Formula & Symmetry & Functional & Eg (HSE06+SOC) [eV] & HSE06 spin splitting at the valence band maximum [meV] & Rashba parameter at the valence band maximum (HSE06) [eV Å] & HSE06 spin-splitting energy ΔE at the CBM [meV] & Rashba spin-orbit coupling parameter at the bottom of the conduction band in HSE06 [eV Å] & Valley splitting energy at the top of the valence band with the HSE06 hybrid functional [meV] \\
\hline
monoclinic ThTe2Se & #11 & HSE06 with spin-orbit coupling & 0.82 & 0.000 & 0.00 & 0.000 & 0.00 & 0.000 \\